DFT results

Formula, Symmetry, Case, Method, Result
alpha-Ta2C, P-3m1, -, r2SCAN+rVV10, largest principal value of the plasma frequency tensor 4.20 eV
HgNaSb, "P63mc, #186", -, r2SCAN+rVV10, atomic volume 25.6 Å3/atom
BNaPt, "Pbam, #55", -, DFT (r2SCAN), width of the hyperbolic energy window 0.21 eV; chroma C* 21; CIELAB lightness 48; color coordinate a* 0.00; b* value -21; lowest of the three principal plasma energies 2.87 eV
Pd3Bi, Pmma, -, DFT (r2SCAN), net magnetic moment μ 0.00 Bohr magnetons per atom
Ir2NiZr, "P4/mmm, #123", -, DFT (PBEsol), resistivity ρ at 300 K 12.3 uOhm cm
BaRh4Sn6, "P-6m2, #187", -, "r2SCAN, from the optical spectrum", plasma frequency of the Drude term 3.50 eV
CdRbSe3Y, "Cmcm, #63", -, hybrid DFT (HSE06), calculated energy band gap 3.00 eV
K2OS2Ti, "C2/c, #15", -, r2SCAN+rVV10, ρ_calc 2.58 g/cm3; energy relative to competing phases 39 meV atom⁻¹; cohesive energy per atom 4.62 eV/atom
platinum dioxide, "Pbcn, #60", -, DFT (r2SCAN), calculated direct band gap 0.71 eV
Br9Cs3Ir2, "P63/mmc, #194", -, DFT (r2SCAN), atomic volume 34.3 Å3/atom
Mg4PSr, "Cmcm, #63", -, DFT (r2SCAN), ρ_calc 2.56 g/cm3; energy relative to competing phases 115 meV atom⁻¹; cohesive energy per atom 2.41 eV/atom; DOS(E_F) 0.39 per eV per atom
CuLuPbSe3, "Cmcm, #63", -, DFT (r2SCAN), m_e* 0.50 mₑ
PTe2Zr2, "P-3m1, #164", -, DFT (r2SCAN), rms group velocity of electrons at the Fermi energy 6.00 10⁵ m/s; average plasma frequency parallel to the layers calculated with r2SCAN 4.27 eV
Li2Tl, Cmcm, -, DFT (r2SCAN), ρ_calc 6.38 g/cm3; energy relative to competing phases -8 meV atom⁻¹; cohesive energy per atom 2.02 eV/atom; DOS(E_F) 0.27 per eV per atom
Br2PdPtSe, "Cm, #8", start: r²SCAN, G₀W₀@r2SCAN, minimum over k of E_c(k) − E_v(k) in r2SCAN-based G0W0 1.66 eV; smallest vertical gap minus band gap by single-shot GW on r2SCAN orbitals 0.26 eV
AgCu4Sr, "Cmmm, #65", -, PBEsol with the coupling to phonons, electronic specific heat coefficient γ 7.54 mJ/(mol K²)
GeRb2S3, "C2/m, #12", -, the Bethe-Salpeter equation (on r2SCAN's bands), "S_1 exciton binding energy (BSE) 1.226 eV; first bright exciton energy above S_1 703 meV; splitting between the lowest singlet and the first non-dark singlet 402 meV; total oscillator strength per unit volume of the lowest-energy bright exciton 0.32 per nm³; oscillator strength f of the lowest-energy bright exciton, maximized over light polarization 1.0 per nm³; singlet–triplet energy gap ΔE_ST 206.9 meV"
GeF3, P-1, -, DFT (r2SCAN), ρ_calc 4.01 g/cm3; energy relative to competing phases -10 meV atom⁻¹; cohesive energy per atom 4.07 eV/atom
Ba2Ge2Hg, "Cmmm, #65", -, DFT (r2SCAN), ρ_calc 6.35 g/cm3; energy relative to competing phases 45 meV atom⁻¹; cohesive energy per atom 3.07 eV/atom; DOS(E_F) 0.59 per eV per atom
uranyl metavanadate, "Pmmn, #59", -, DFT (r2SCAN), calculated direct band gap 1.56 eV
CsInO, "R3m, #160", -, r2SCAN+rVV10, calculated energy band gap 1.20 eV
AlBeCl7Mg, "R3, #146", -, r2SCAN+rVV10, net magnetic moment μ 0.00 Bohr magnetons per atom
HgNa2O2, "I4/mmm, #139", -, DFT (r2SCAN), formation energy from the elements -1.22 eV/atom
barium aluminum niobate, "Fm-3m, #225", "temperature: 600, doping: 21", r2SCAN with spin-orbit coupling, "conductivity mass for n-type doping of 10²¹ cm⁻³ at 600 K 1.57 mₑ; maximum n-type power factor at 600 K (τ = 10 fs) 65.9 μW/(cm K²); doping-optimised n-type power factor along the most favourable axis at 600 K for a 10 fs scattering time 65.9 μW/(cm K²); conductivity effective mass m*_c at 600 K for a hole concentration of 10²¹ cm⁻³ 2.14 mₑ; (S²σ)_max for hole doping (CRTA, τ = 10 fs, T = 600 K) 67.7 μW/(cm K²); best-axis power factor S²σ at optimal hole doping at 600 K for a relaxation time of 10 fs 67.7 μW/(cm K²)"